Computed values

Crystal & Symmetry & Method & Remark & Electron effective mass [m_e] \\
\hline
ordered Na0.5Li0.5CuS & #44 & optB88-vdW & - & 0.12 \\
Lu2 S1 Se2 & #71 & r²SCAN & - & 0.38 \\
O6 Sn1 Ti2 & #46 & MS0 & - & 1.27 \\
Ca2 La1 Nb1 O6 & #146 & GGA-PBEsol & doubtful & 2.61 \\
In1 Mg1 Rh1 Ti1 & #216 & LDA (VWN) & - & 1.17 \\
Au3 Cs1 Rb2 & #123 & GGA-PBEsol & doubtful: the gap is so narrow that the bands may be inverted & 0.22 \\
In1 Na1 O4 Sn1 & #82 & GGA-PBEsol & - & 0.38 \\
chalcopyrite zinc germanium nitride & - & r²SCAN & - & 0.19 \\
YTlSSe & P-6m2 & r²SCAN & - & 0.51 \\
AlAsO4 & F-43m & r²SCAN & - & 0.52 \\
AlGa3Se6 & Cm & LDA & doubtful & 0.37 \\
Mg4 O1 Te7 & #146 & GGA-PBEsol & - & 0.48 \\
CsKPH & P3m1 & r²SCAN & - & 0.37 \\
ordered MgGa1.5Al0.5O4 & #160 & GGA-PBEsol & - & 0.29 \\
Cd1 S7 Zn6 & #160 & GGA-PBEsol & - & 0.17 \\
ordered In0.6Ga0.4As0.2P0.8 & #44 & GGA-PBEsol & - & 0.05 \\
Bi1 Na3 O9 Ta2 & #164 & r²SCAN & - & 0.46 \\
Na2LiH3I2ClBr3 & P1 & r²SCAN & - & 0.42 \\
aluminum niobate & #18 & MS1 & doubtful & 1.34 \\
Ba1 F3 Rb1 & #161 & GGA-PBEsol & - & 0.53 \\
Mg5Sn3Se8 & R-3m & HSE & - & 0.21 \\
La4Sb2S3 & P-3m1 & r2SCAN+rVV10 & - & 0.64 \\
Ca1 O6 Pd1 Sb2 & #146 & r²SCAN & doubtful: this method may have relaxed the cell to another structure than the given one & 0.92 \\
In1 Na2 O4 Y1 & #10 & optB86b-vdW & - & 0.32 \\